Q: What does ωB97X-D3(BJ) give for Ga(CH3)3 + SiH2Cl2 → Ga(SiHCl2)(CH3)2 + CH4 (silylation, gas phase)?
A: The activation entropy ΔS‡ at 298 K and 1 bar for the singlet pathway from isolated reactants is -161.5 J/(mol K) and the zero-point energy of the singlet transition state relative to the separated reactants is 1.1 kJ/mol.

Task: estimate the ωB97X-D3(BJ) result for the gas-phase oxidative addition Ir(C2H4)Cp + CH3CH2I → Ir(C2H4)(C2H5)CpI.
Answer: activation entropy ΔS‡ at 298 K and 1 bar for the singlet pathway from isolated reactants -184.5 J/(mol K) and zero-point energy of the singlet transition state relative to the separated reactants 3.5 kJ/mol

Q: What does ωB97X-D3(BJ) give for the exchange reaction AlH(CH3)2(g) + SiH2I2(g) → Al(CH3)2I(g) + SiH3I(g)?
A: The activation entropy ΔS‡ at 298 K and 1 bar for the singlet pathway from isolated reactants is -175.6 J/(mol K) and the zero-point energy of the singlet transition state relative to the separated reactants is 9.0 kJ/mol.

Q: What does ωB97X-D3(BJ) give for the gas-phase reaction Ti(N(CH3)2)4 + cyclo[NHSiH2NHSiH2] → Ti(cyclo[NSiH2NHSiH2])(N(CH3)2)3 + HN(CH3)2 (second reactant: a molecular model of a silazane ring of two Si; surface modeled: silicon nitride) (remark: a structure keeps a stray imaginary mode)?
A: The activation entropy ΔS‡ at 298 K and 1 bar for the singlet pathway from isolated reactants is -202.9 J/(mol K) and the zero-point energy of the singlet transition state relative to the separated reactants is 1.5 kJ/mol.

Task: estimate the ωB97X-D3(BJ) result for the exchange reaction VOCl3(g) + Si2H6(g) → VH(O)Cl2(g) + SiH3SiH2Cl(g).
Answer: activation entropy ΔS‡ at 298 K and 1 bar for the singlet pathway from isolated reactants -160.8 J/(mol K) and zero-point energy of the singlet transition state relative to the separated reactants 5.2 kJ/mol

Q: What does ωB97X-D3(BJ) give for the exchange reaction Pt(CH2CHCH2)2(g) + Al(CH3)3(g) → Pt(CH2CHCH2)(CH3)(g) + Al(CH2CHCH2)(CH3)2(g)?
A: The activation entropy ΔS‡ at 298 K and 1 bar for the singlet pathway from isolated reactants is -197.9 J/(mol K) and the zero-point energy of the singlet transition state relative to the separated reactants is 8.2 kJ/mol.

Q: What does ωB97X-D3(BJ) (ωB97X-V for some structures) give for the gas-phase reaction MoO2Br2 + Si(NH2)4 → MoO(NHSi(NH2)3)(OH)Br2 (second reactant: a molecular model of an amino group; surface modeled: silicon nitride) (remark: another of the model's groups binds in the highest saddle, which may lie too low)?
A: The activation entropy ΔS‡ at 298 K and 1 bar for the singlet pathway from isolated reactants is -185.4 J/(mol K) and the zero-point energy of the singlet transition state relative to the separated reactants is -4.7 kJ/mol.

Task: estimate the ωB97X-D3(BJ) result for the gas-phase ligand exchange WH2Cp2 + AlCl3 → WHCp2Cl + AlHCl2.
Answer: activation entropy ΔS‡ at 298 K and 1 bar for the singlet pathway from isolated reactants -175.3 J/(mol K) and zero-point energy of the singlet transition state relative to the separated reactants 2.1 kJ/mol

Task: estimate the ωB97X-D3(BJ) result for the gas-phase oxidative addition Ru(tmm)(CO)2 + CH3CH2I → Ru(C2H5)(tmm)I(CO)2 (tmm: trimethylenemethane).
Answer: activation entropy ΔS‡ at 298 K and 1 bar for the singlet pathway from isolated reactants -182.5 J/(mol K) and zero-point energy of the singlet transition state relative to the separated reactants 0.9 kJ/mol

Q: What does ωB97X-D3(BJ) give for H + TaBr5 → HBr + TaBr4 (abstraction, gas phase)?
A: The entropy of activation at 298 K with respect to the free reactants (doublet channel, 1 bar standard state) is -80.3 J/(mol K) and the zero-point energy of the doublet transition state relative to the separated reactants is 3.2 kJ/mol.

Q: What does ωB97X-D3(BJ) give for the gas-phase reaction MoO2Br2 + Si(NH2)4 → MoO2(NHSi(NH2)3)Br + HBr (second reactant: a molecular model of an amino group; surface modeled: silicon nitride) (remark: another of the model's groups binds in the highest saddle, which may lie too low)?
A: The activation entropy ΔS‡ at 298 K and 1 bar for the singlet pathway from isolated reactants is -182.6 J/(mol K) and the zero-point energy of the singlet transition state relative to the separated reactants is -5.9 kJ/mol.

Q: What does ωB97X-D3(BJ) give for the formation of Rh(CO)4 and CH4 from RhH(CO)4 and CH3 via gas-phase abstraction?
A: The entropy of activation at 298 K with respect to the free reactants (doublet channel, 1 bar standard state) is -115.7 J/(mol K) and the zero-point energy of the doublet transition state relative to the separated reactants is 3.6 kJ/mol.